Calculated properties

bare W(110), inhibitor layer of (dimethylamino)dimethyl(3,3,3-trifluoropropyl)silane (bound by SiMe2(C2H4CF3)(NMe2) → SiC6H13NF3* + CH3*), 1.48 nm² cell by RPBE//r²SCAN+rVV10 (remark: r2SCAN+rVV10 missed its lab check on layers' densities and losses; this form may be reached only by further steps) => saturation packing density, limited by available sites or by a loss of over 0.7 eV in energy gain relative to the first molecule 1.3 molecules per nm²
hydroxylated monoclinic ZrO2(-111), with 4.5 bridging OH per nm², carrying the product of O-H* + MoO2(acac)2 → O-MoO2(acac)* + Hacac, H2 adsorbed, 1.33 nm² cell, gas at 10 Pa by transition-state theory on optB88-vdW//r²SCAN+rVV10 (remark: not checked against measurements) => log10 of the fractional coverage of physisorbed or chemisorbed intact molecules in equilibrium with the gas at 250 °C, not counting reactions -7.8
Mo(110) with a (2×1) overlayer of 0.5 ML O in threefold hollow sites, reaction Ru(tmm)(CO)3 → RuC6H6O2* + CO* (Ru(tmm)(CO)3 = tricarbonyl(trimethylenemethane)ruthenium) at a full inhibitor layer of butanethiol (bound by BuSH → C4H9S* + ½ H2; 5.0 per nm²), less one molecule per cell,, 1.82 nm² cell by r²SCAN+rVV10 (remark: not checked against measurements; the reference layer relaxed to a lower form) => reaction energy with the products still adsorbed, referenced to the separated reactants 0.48 eV
clean Co(0001) surface, tricarbonyl(trimethylenemethane)ruthenium adsorbed on a full inhibitor layer of butanal (bound by butanal → C4H7O* + ½ H2; 6.1 per nm²), 1.47 nm² cell, gas at 10 Pa by transition-state theory on optB88-vdW//r²SCAN+rVV10 (remark: not checked against measurements; with estimated vibrations) => log10 of the fractional coverage of physisorbed or chemisorbed intact molecules in equilibrium with the gas at 250 °C, not counting reactions -9.6
disordered RuO2 layer on Ru(0001), with 3.8 OH per nm² (a model of ruthenium's native oxide), tetrakis(dimethylamido)hafnium adsorbed on a full inhibitor layer of bis(dimethylamino)dimethylsilane (bound by SiMe2(NMe2)2 + H* → SiC4H12N* + C2H7N; 1.9 per nm²), less one molecule per cell,, 1.57 nm² cell, gas at 10 Pa by transition-state theory on rev-vdW-DF2//r²SCAN+rVV10 (remark: not checked against measurements; its electronic state is in doubt; one patch of a glass that a learned potential made; with estimated vibrations) => log10 of the fractional coverage of physisorbed or chemisorbed intact molecules in equilibrium with the gas at 250 °C, not counting reactions -3.1
amorphous MoO3 with 4.1 OH per nm² (a model of molybdenum's native oxide), reaction [C5H5N]* + Ru(tmm)(CO)3 → [C5H5N]Ru(tmm)(CO)2* + CO (Ru(tmm)(CO)3 = tricarbonyl(trimethylenemethane)ruthenium) at a full inhibitor layer of pyridine (bound by pyridine → C5H4N* + H*; 2.0 per nm²), less one molecule per cell,, 1.46 nm² cell by rev-vdW-DF2//r²SCAN+rVV10 (remark: not checked against measurements; a structure isn't fully relaxed; one patch of a glass that a learned potential made) => reaction energy to the fully separated products, referenced to the separated reactants 1.61 eV
clean Ru(0001) surface, reaction Ru(tmm)(CO)3 → Ru(tmm)(CO)2* + CO* (Ru(tmm)(CO)3 = tricarbonyl(trimethylenemethane)ruthenium) at a full inhibitor layer of 1,2-ethanedithiol (bound by ethanedithiol → C2H5S2* + ½ H2; 3.2 per nm²), 1.57 nm² cell by optB88-vdW//r²SCAN+rVV10 (remark: not checked against measurements; the inhibitors move aside, over an unknown barrier) => reaction energy with the products still adsorbed, referenced to the separated reactants -1.35 eV
clean Cu(111) surface, tricarbonyl(1,3-cyclohexadiene)ruthenium adsorbed on a full inhibitor layer of butanethiol (bound by BuSH → C4H9S* + ½ H2; 6.1 per nm²), less one molecule per cell,, 1.48 nm² cell by r²SCAN+rVV10 (remark: not checked against measurements) => adsorption energy for molecular (undissociated) adsorption, negative if favourable -0.60 eV